- BN (F-43m), C on B's site next to a vacancy of N, in its lowest form at each charge: HSE06 (remark: not checked against measurements) ΔE$_{form}$ at ε$_{vol}$ = -1.5% (hydrostatic), q = +1, E$_{F}$ at VBM -66 meV, ΔE$_{form}$ at ε$_{vol}$ = +1.5% (hydrostatic), q = +1, E$_{F}$ at VBM 55 meV, change in defect formation energy at -2% biaxial strain in the (001) plane, most favorable orientation, charge state +1, Fermi level at the VBM -87 meV, change in defect formation energy at +2% biaxial strain in the (001) plane, most favorable orientation, charge state +1, Fermi level at the VBM 255 meV, strain-induced shift in formation energy for the lowest-energy defect orientation, uniaxial stress along [110], -1% strain, q = +1, E$_{F}$ = E$_{VBM}$ -48 meV, strain-induced shift in formation energy for the lowest-energy defect orientation, uniaxial stress along [110], +1% strain, q = +1, E$_{F}$ = E$_{VBM}$ 14 meV
- the aqueous reaction H2SO4 + In(OH)2(PH2)(H2O) → S(O)2(OH)(OIn(OH)2(H2O)) + PH3, undissociated molecules at 1 mol/L in pure water, no explicit solvent: r2SCAN-D4/SMD//B3LYP-D4 (remark: checked against only a few measurements) ΔG$_{rxn}$ at 25 °C -59.1 kJ/mol
- zincblende InP, Al atom occupying an In lattice site, electrically neutral: PBEsol (partly with r2SCAN force constants) + T-matrix and Boltzmann transport (remark: the same calculation in r2SCAN missed its lab check) defect concentration at which κ$_{latt}$(300 K) is 10% below its defect-free value 9.5e+18 cm^-3, defect concentration at which κ$_{latt}$(300 K) is 50% below its defect-free value 1.4e+20 cm^-3
- tetragonal P42/nmc ZrO$_{2}$ with Ga and Nb substituting 6.25% and 6.25% of the cations, respectively, zero stress, one Zr$_{28}$Ga$_{2}$Nb$_{2}$O$_{64}$ special quasirandom structure (SQS): GGA-PBEsol (remark: the same calculation in r2SCAN+rVV10 missed its lab check) ΔE relative to the polar Pca2_1 phase 2.8 meV per formula unit
- gas-phase reaction WBr6 + H2 → WHBr5 + HBr: transition-state theory on PBE0-D3(BJ)//ωB97M-V (remark: not checked against measurements) log10 of the pseudo-first-order rate constant in s⁻¹ at 100 Pa of co-reactant and 200 °C -5.5, log10 of the pseudo-first-order rate constant in s⁻¹ at 100 Pa of co-reactant and 300 °C -3.8, log10 of the pseudo-first-order rate constant in s⁻¹ at 100 Pa of co-reactant and 400 °C -2.6
- bare Cu(111) slab, reaction RuCp2 → C10H9Ru* + H* (by C-H scission; RuCp2 = bis(cyclopentadienyl)ruthenium) at a full inhibitor layer of aniline (bound by aniline → C6H6N* + ½ H2; 5.4 per nm²), less one molecule per cell,, slab cell with a surface area of 1.48 nm²: r2SCAN+rVV10 Bader charge on the reacting Cu atom in the transition state 0.22 e, Bader charge on the reacting C atom in the transition state -0.29 e, Bader charge on the reacting H atom in the transition state -0.15 e
- Al(CH$_{3}$)$_{2}$(a) → Al(CH$_{3}$)(a) + CH$_{3}$(a) on the ruthenium (10-11) surface: RPBE//rev-vdW-DF2 reaction barrier measured from the adsorbed reactant 0.03 eV
- gas-phase bond fission of GaOBr yielding GaBr + O: r2SCAN-D4//ωB97X-D3(BJ) (remark: not checked against measurements) dissociation energy at 0 K 3.30 eV
- antipolar orthorhombic (Pbca) HfO2 with Al on 6.25% of the cation sites and compensating vacancies on 1.56% of the O sites, clamped to the polar phase's (111) plane at -3% biaxial strain, in its own lowest orientation, one quasi-random Hf30Al2O63 cell: HSE06 on r2SCAN+rVV10 geometries (remark: not checked against measurements) theoretical band gap (counting any defect levels) 5.11 eV
- amorphous multicomponent oxide with In, Ga and Zn cations in a mole ratio of 10:1:1, In atom (bonded to 6 O at 2.12 to 2.38 Å), non-defective cell, melt-quench realization 2: r²SCAN (remark: such values missed their lab check, which had only other elements; a learned potential made the glass) quadrupole coupling constant C_Q of ¹¹⁵In -132 MHz, electric-field-gradient (EFG) asymmetry η 0.70
- zinc-blende GeSi (F-43m), Bi on Ge's site, ordered model, charge +1, no free-carrier scattering, 1e20 defects/cm³: PBEsol (partly with r2SCAN force constants) + T-matrix and Boltzmann transport (remark: the same calculation in r2SCAN missed its lab check on dopants that give free carriers; the real, disordered material conducts heat much less well) drop in κ$_{lat}$ at T = 300 K 63 %, added lattice thermal resistivity Δ(1/κ$_{L}$) at 300 K 16 m K/kW
- isolated neutral P–Sc atom pair, most stable electronic state found within the spin-unrestricted approach: scalar-relativistic LDA (remark: unlike r2SCAN's) number of unpaired electrons (n$_{α}$ − n$_{β}$) at r = 0.8 Å 2, number of unpaired electrons (n$_{α}$ − n$_{β}$) at r = 1.2 Å 0.00, number of unpaired electrons (n$_{α}$ − n$_{β}$) at r = 1.3 Å 0.00